With r2SCAN+rVV10, we obtain for C10H22MnN4O16P4 (No. 2) (under 5 GPa pressure) a lowest zone-center optical phonon frequency (negative if imaginary) of 65.17 cm^-1.